crystal & method & remark & calculated E_g (insulator) [eV] \\
\hline
Si₀.₈Y₀.₂O₁.₉/GaN interface & dielectric-dependent PBE0 & a learned potential made the glass & 8.545 \\